First-principles data

r²SCAN+rVV10 run on C9H5ClFNO2S [P21/c] finished: minimum C–H interatomic distance = 1.08 Å, minimum C–N interatomic distance = 1.31 Å, minimum C–F interatomic distance = 1.34 Å, first-neighbor distance r(C–C) = 1.37 Å, minimum O–S interatomic distance = 1.43 Å, minimum S–Cl interatomic distance = 2.07 Å
r2SCAN run on Ti5Ni4Ru [P4/mmm] finished: minimum Ti–Ni interatomic distance = 2.57 Å, minimum Ti–Ru interatomic distance = 2.63 Å
r2SCAN run on K2CuPdF6 [I4/mmm] finished: minimum Cu–F interatomic distance = 1.92 Å, minimum Pd–F interatomic distance = 2.13 Å, minimum K–F interatomic distance = 2.88 Å
r2SCAN run on Ni2CuZn9 [P-1] finished: minimum Ni–Zn interatomic distance = 2.45 Å, minimum Cu–Zn interatomic distance = 2.51 Å
r2SCAN run on RbB3H8 [Cmcm] finished: minimum B–H interatomic distance = 1.20 Å, minimum Rb–H interatomic distance = 2.89 Å
r2SCAN run on PdAuZn4 [C2/m] finished: first-neighbor distance r(Zn–Zn) = 2.61 Å, minimum Pd–Zn interatomic distance = 2.65 Å, minimum Au–Zn interatomic distance = 2.71 Å
r²SCAN+rVV10 run on Rb2SrCl6 [C2/m] finished: first-neighbor distance r(Cl–Cl) = 2.07 Å, minimum Sr–Cl interatomic distance = 2.86 Å, minimum Rb–Cl interatomic distance = 3.18 Å
r2SCAN run on Ti4WRu3 [P4/mmm] finished: minimum Ti–Ru interatomic distance = 2.65 Å, minimum Ti–W interatomic distance = 2.73 Å
r2SCAN run on PdCu2Zn6 [P-62m] finished: minimum Cu–Zn interatomic distance = 2.51 Å, minimum Pd–Zn interatomic distance = 2.61 Å
r2SCAN run on SmPtGe [Pmmn] finished: minimum Pt–Ge interatomic distance = 2.56 Å, minimum Sm–Pt interatomic distance = 2.96 Å, minimum Sm–Ge interatomic distance = 3.04 Å
r2SCAN run on Hf3Ag4 [I4/mmm] finished: first-neighbor distance r(Ag–Ag) = 2.85 Å, minimum Hf–Ag interatomic distance = 2.90 Å
r²SCAN+U+rVV10 run on Fr2AgMoCl6 [Fm-3m] finished: minimum Mo–Cl interatomic distance = 2.48 Å, minimum Ag–Cl interatomic distance = 2.71 Å, minimum Fr–Cl interatomic distance = 3.68 Å
r2SCAN run on Fe2Ni3 [C2/m] finished: minimum Fe–Ni interatomic distance = 2.45 Å
r²SCAN+rVV10 run on K3Sc3HfTe8 [R-3m] finished: minimum Hf–Te interatomic distance = 2.92 Å, minimum Sc–Te interatomic distance = 2.93 Å, minimum K–Te interatomic distance = 3.45 Å
r2SCAN run on Zr4FeRh [I422] finished: minimum Fe–Rh interatomic distance = 2.67 Å, minimum Zr–Fe interatomic distance = 2.82 Å
r2SCAN run on Sc4RhZn [F-43m] finished: minimum Sc–Rh interatomic distance = 2.65 Å, first-neighbor distance r(Zn–Zn) = 2.85 Å, minimum Sc–Zn interatomic distance = 2.93 Å
r2SCAN run on Ti2NiRh2CuAl2 [P-4m2] finished: minimum Ti–Ni interatomic distance = 2.59 Å, minimum Ti–Rh interatomic distance = 2.59 Å, minimum Ni–Al interatomic distance = 2.60 Å, minimum Rh–Al interatomic distance = 2.60 Å, minimum Cu–Al interatomic distance = 2.61 Å
r²SCAN+rVV10 run on La3N2Cl3 [Cmcm] finished: minimum La–N interatomic distance = 2.34 Å, minimum La–Cl interatomic distance = 2.86 Å
r²SCAN+rVV10 run on C20H28N4NiO14 [P-1] finished: minimum H–O interatomic distance = 0.98 Å, minimum N–H interatomic distance = 1.02 Å, minimum H–C interatomic distance = 1.08 Å, minimum C–O interatomic distance = 1.25 Å, minimum N–C interatomic distance = 1.33 Å, first-neighbor distance r(C–C) = 1.36 Å
r2SCAN run on Nb4ZnC2S [P-6m2] finished: minimum Nb–C interatomic distance = 2.17 Å, minimum Nb–S interatomic distance = 2.57 Å, minimum Nb–Zn interatomic distance = 2.86 Å
r²SCAN+rVV10 run on NaTlCa2Cl6 [R3] finished: minimum Ca–Cl interatomic distance = 2.69 Å, minimum Na–Cl interatomic distance = 2.84 Å, minimum Tl–Cl interatomic distance = 3.08 Å
r²SCAN+rVV10 run on La7IrI12 [R-3] finished: minimum La–Ir interatomic distance = 2.86 Å, minimum La–I interatomic distance = 3.23 Å
r2SCAN run on RaV2O6 [C222] finished: minimum V–O interatomic distance = 1.63 Å, minimum Ra–O interatomic distance = 2.78 Å
r²SCAN+rVV10 run on CoTeSe [P3m1] finished: minimum Co–Se interatomic distance = 2.37 Å, minimum Co–Te interatomic distance = 2.53 Å
r2SCAN run on Zr4Cu2O [Fd-3m] finished: minimum Zr–O interatomic distance = 2.28 Å, minimum Zr–Cu interatomic distance = 2.66 Å
r²SCAN+rVV10 run on KAgLa2Br8 [P2/m] finished: minimum Ag–Br interatomic distance = 2.81 Å, minimum La–Br interatomic distance = 2.89 Å, minimum K–Br interatomic distance = 3.17 Å
r2SCAN run on Ba3Sr3Mo2N8 [P212121] finished: minimum Mo–N interatomic distance = 1.86 Å, minimum Sr–N interatomic distance = 2.54 Å, minimum Ba–N interatomic distance = 2.68 Å
r2SCAN run on GdSiO3(OH) [P21/c] finished: minimum H–O interatomic distance = 0.97 Å, minimum Si–O interatomic distance = 1.61 Å, minimum Gd–O interatomic distance = 2.26 Å
r2SCAN run on PbNb2F11 [Ibam] finished: minimum Nb–F interatomic distance = 1.94 Å, minimum Pb–F interatomic distance = 2.52 Å
r²SCAN+U+rVV10 run on NH4CuPO4·H2O [Pmn2_1] finished: minimum H–O interatomic distance = 0.98 Å, minimum N–H interatomic distance = 1.03 Å, minimum P–O interatomic distance = 1.53 Å, minimum Cu–O interatomic distance = 1.93 Å
r²SCAN+rVV10 run on Sr2NiCuSb2 [P-6m2] finished: minimum Cu–Sb interatomic distance = 2.53 Å, minimum Ni–Sb interatomic distance = 2.53 Å, minimum Sr–Ni interatomic distance = 3.39 Å
r²SCAN+U run on SrCe3Ti4O12 [Pm] finished: minimum Ti–O interatomic distance = 1.95 Å, minimum Ce–O interatomic distance = 2.41 Å, minimum Sr–O interatomic distance = 2.50 Å